Computed values

Formula & System & Method & Interatomic distance between the reacting carbon and hydrogen atoms at the transition state [Å] & Interatomic distance between the reacting hydrogen and ruthenium atoms at the transition state [Å] & Interatomic distance between the reacting carbon and ruthenium atoms at the transition state [Å] \\
\hline
Ru (0001), bare & reaction CCTBA → C12H9Co2O6* + H* (by C-H scission; CCTBA = dicobalt hexacarbonyl tert-butylacetylene) at a full inhibitor layer of butanethiol (bound by BuSH → C4H9S* + ½ H2; 5.7 per nm²), less one molecule per cell,, 1.57 nm² cell & r2SCAN+rVV10 & 1.70 & 1.68 & 2.47 \\